We ran LDA on ordered PbZr$_{0.5}$Ti$_{0.5}$O$_{3}$ (No. 25) (+2% [001] uniaxial strain) and found that its conduction-band effective mass is 0.32 m0.

We ran LDA on SnC$_{3}$Si (No. 160) and found that its conduction-band effective mass is 0.21 m0.

We ran PBEsol on aluminium niobate (No. 119) (remark: doubtful) and found that its conduction-band effective mass is 0.53 m0.

When a free-standing 2D crystal of stannic oxide (in-plane uniaxial ε = +2%, ⊥ shortest lattice translation) is calculated with PBEsol, the conduction-band effective mass is 0.35 m0.

We ran LDA (VWN) on ordered Sn$_{0.25}$Ge$_{0.75}$Se (No. 6) and found that its conduction-band effective mass is 0.22 m0.

When a free-standing 2D crystal of BiSb$_{3}$Te$_{6}$ (both in-plane lattice constants changed by +3%) is calculated with LDA, the conduction-band effective mass is 0.08 m0.

When wolframite-type MgWO4 (P2/c) (-3% biaxial strain in the (010) plane, other dimensions held) is calculated with mBJ, the conduction-band effective mass is 2.31 m0.

When a sheet of CdInAlSe4 is calculated with PBE+D3(BJ), the conduction-band effective mass is 0.15 m0.

When RbK₅Br₆ (C2/m) is calculated with PBE+D3(BJ), the conduction-band effective mass is 0.37 m0.

We ran PBEsol on ordered HfGe$_{0.5}$Si$_{0.5}$O$_{4}$ (No. 82) (biaxial ε$_{∥}$ = +2%, (100) plane) and found that its conduction-band effective mass is 1.11 m0.

When α-Bi$_{2}$SeO$_{5}$ (biaxial ε$_{∥}$ = -3%, (100) plane) is calculated with LDA, the conduction-band effective mass is 0.68 m0.

When Zn3SeTe2 (C222) is calculated with PBE (remark: doubtful: the gap is so narrow that the bands may be inverted), the conduction-band effective mass is 0.04 m0.